C10H10Ag3N3O12S2 (Pc, No. 7) was studied in r2SCAN+rVV10, where its me* (DOS) equals 5.3 m0, its 300 K effective density of conduction-band states NC equals 3.1e+20 cm⁻³, its E_CB2 − E_CB1 equals 0.00 eV, its hole eff. mass equals 6.7 m0, its hole density-of-states effective mass equals 5.4 m0 and its NV (300 K) equals 3.1e+20 cm⁻³.
Within r2SCAN+rVV10, C8H34Co4N4O18P6 (P-1, No. 2) is found to have a me* (DOS) of 22 m0, a 300 K effective density of conduction-band states NC of 2.5e+21 cm⁻³, an energy of the next same-spin conduction band above the lowest conduction band of 0.05 eV, a hole density-of-states effective mass of 21 m0, a NV (300 K) of 2.4e+21 cm⁻³ and a VB1–VB2 splitting in the spin channel of the VBM of 0.05 eV.
Within r2SCAN+U+rVV10, RbYCoCl6 (C2, No. 5) is found to have a me* (DOS) of 13 m0, a 300 K effective density of conduction-band states NC of 1.2e+21 cm⁻³, an energy of the next same-spin conduction band above the lowest conduction band of 0.60 eV, an opposite-spin CB edge relative to the overall CB minimum of 1.58 eV, a hole eff. mass of 9.3 m0 and a hole density-of-states effective mass of 6.7 m0.
Within r2SCAN+rVV10, Na2CdUSe4 (P2/m, No. 10) is found to have a me* (DOS) of 4.0 m0, a 300 K effective density of conduction-band states NC of 2e+20 cm⁻³, an energy of the next same-spin conduction band above the lowest conduction band of 0.15 eV, an opposite-spin CB edge relative to the overall CB minimum of 0.84 eV, a hole eff. mass of 1.8 m0 and a hole density-of-states effective mass of 3.7 m0.
Within r2SCAN+rVV10, Cs3Pr2NdSe6 (C2/m, No. 12) is found to have a me* (DOS) of 1.2 m0, a 300 K effective density of conduction-band states NC of 3.4e+19 cm⁻³, an E_CB2 − E_CB1 of 0.37 eV, a hole eff. mass of 0.79 m0, a hole density-of-states effective mass of 1.6 m0 and a NV (300 K) of 4.9e+19 cm⁻³.
Within r²SCAN, Cu2CdGeSe2S2 (Fmm2, No. 42) is found to have a me* (DOS) of 0.11 m0, a 300 K effective density of conduction-band states NC of 8.8e+17 cm⁻³, an E_CB2 − E_CB1 of 1.56 eV, a hole eff. mass of 0.92 m0, a hole density-of-states effective mass of 1.5 m0 and a NV (300 K) of 4.8e+19 cm⁻³.
FrMoF6 (Immm, No. 71) was studied in r2SCAN+U, where its me* (DOS) equals 18 m0, its 300 K effective density of conduction-band states NC equals 1.9e+21 cm⁻³, its energy of the next same-spin conduction band above the lowest conduction band equals 0.00 eV, its opposite-spin CB edge relative to the overall CB minimum equals 0.53 eV, its hole density-of-states effective mass equals 22 m0 and its NV (300 K) equals 2.7e+21 cm⁻³.
Within r2SCAN+rVV10, C4H6N2O (Fdd2) is found to have a me* (DOS) of 11 m0, a 300 K effective density of conduction-band states NC of 8.9e+20 cm⁻³, an E_CB2 − E_CB1 of 0.00 eV, a hole eff. mass of 2.9 m0, a hole density-of-states effective mass of 2.8 m0 and a NV (300 K) of 1.2e+20 cm⁻³.